{"compound": "VNaK2S4", "space_group": "No. 31", "method": "r2SCAN+rVV10", "effective mass of holes in the c direction [mₑ]": 1.0, "hole effective mass along a [mₑ]": 3.5, "hole effective mass along [010] [mₑ]": 6.7}
{"compound": "Ba5SrO6", "space_group": "C2/m", "method": "r2SCAN+SOC", "energy separation of the spin-split valence bands [meV]": 0.00, "linear spin-splitting coefficient for holes [eV Å]": 0.00, "spin-orbit-induced spin splitting in the conduction band [meV]": 0.00, "k-linear conduction-band spin-splitting coefficient [eV Å]": 0.00}
{"compound": "LaCoCuGe2", "space_group": "I-4m2", "method": "DFT (r2SCAN)", "main component V_zz of the EFG tensor at La [×10²¹ V/m²]": 0.61, "EFG asymmetry parameter η at the La site": 0.00, "abs(C_Q) for La [MHz]": 3.06, "frequency of the uppermost La NQR line [MHz]": 0.656, "main component V_zz of the EFG tensor at Co [×10²¹ V/m²]": -3.02, "EFG asymmetry parameter η at the Co site": 0.00}
{"compound": "GaInHfSc", "space_group": "No. 99", "method": "DFT (r2SCAN)", "reflectance at a wavelength of 450 nm [%]": 48, "reflectance at a wavelength of 550 nm [%]": 51, "reflectance at a wavelength of 633 nm [%]": 49, "reflectance at a wavelength of 650 nm [%]": 49}